Task: estimate the LAK on r²SCAN geometries result for an O atom (bonded to 1 In, 1 Ga and 1 Zn; 3.66 Å from the defect) at interstitial H (charge +1; as a hydroxyl; nearest metals Zn at 2.5 Å, In at 2.6 Å, Ga at 3.0 Å, In at 3.0 Å and In at 3.2 Å) in InGaZnO₄ in the amorphous phase (remark: such values missed their lab check; a learned potential made the glass; includes a lasting rearrangement of the glass).
Answer: ¹⁷O quadrupolar coupling constant C_Q 3.30 MHz